First-principles data

Si with 1 B and 1 P added and 4 host atom(s) removed (configuration 279567) by PBEsol -> energy referenced to the starting point -0.23 eV